Simulation summary

Task: estimate the r²SCAN on r²SCAN+rVV10 geometries result for one HCl molecule in amorphous hydrogenated silicon carbonitride (a-SiCN:H) containing 39 at.% hydrogen (Si<sub>36</sub>N<sub>22</sub>C<sub>28</sub>H<sub>54</sub> model) (at one cell's bottleneck, in a ring of 13 Si, 10 C and 3 N atoms, centred 1.73 Å from the nearest atom of the undisturbed glass, closest contact H to H 1.98 Å) (remark: not checked against measurements; the glass is a bond-switching model; for the intact gas, which may also react with the glass).
Answer: bottleneck energy of the easiest permeation path through the glass, relative to the permeant in vacuum 0.91 eV and overall diffusion barrier along the optimal minimum-energy path (MEP) through the glass, referenced to the lowest-energy site 1.26 eV